DFT results

Task: estimate the PBEsol+DMFT result for C3 Mo2 V2 in R3m (at a pressure of 8 GPa).
Answer: largest lasting moment of a d shell in the paramagnet 0.181 μB, largest instantaneous moment of a d shell 1.751 μB and mass enhancement of the quasiparticles 1.171

Q: What does PBEsol give for Se2 Te1 Zn3 in I$\bar{4}$m2?
A: The transverse speed of sound in a polycrystal is 2.192 km/s and the elastic Debye temperature is 252.2 K.

Q: What does PBEsol give for Ga7 P4 Sb3 in R3m (-1.5% isotropic strain within the (11$\bar{2}$0) plane)?
A: The volume is 23 Å³/atom.

Q: What does TASK give for InSe (indium monoselenide) in C2/m (-1% isotropic strain within the (100) plane)?
A: The mean electron mass is 0.27 m_e.
As measured, unstrained InSe (phase not stated) has an electron mass of 0.143 m_e.

Task: estimate the vdW-DF-C09 result for Ca4Bi2O in I4/mmm.
Answer: mean electron mass 0.19 m_e

Q: What does r²SCAN give for Li1 Mn1 Na1 S2 in Cm?
A: The volume is 19 Å³/atom.

Task: estimate the TM result for Br6 Nb1 V1 in Fm$\bar{3}$m (at a pressure of 3 GPa).
Answer: density of states within about 0.2 eV of the Fermi level 0.566 states/eV per atom, spin polarisation near the Fermi level -62.76 % and largest spin moment on one atom 2.383 μB

Task: estimate the r²SCAN result for K3SbO4 in P-43n (-3% biaxial strain in the (001) plane) (remark: doubtful).
Answer: hole mass (harmonic mean over directions) 4.869 m_e

Task: estimate the EAM (force field) result for TiTaAl in P63/mmc.
Answer: lowest optical phonon at the zone centre (negative if imaginary) -56.12 cm⁻¹

Task: estimate the PBEsol+SOC result for Al2 Rh5 U1 in I4/mmm.
Answer: computed band gap 0.0 eV

Q: What does PET-OMat-S (machine-learned potential) give for WTa2Co in R-3m?
A: The volume is 16 Å³/atom.

Q: What does LDA give for Bi1 In2 Ni3 in P6/mmm (P6/mmm chemical order, 33% hetero-pairs) (remark: doubtful: it includes the strain energy of another functional's geometry)?
A: The energy of formation is -0.1 eV/atom.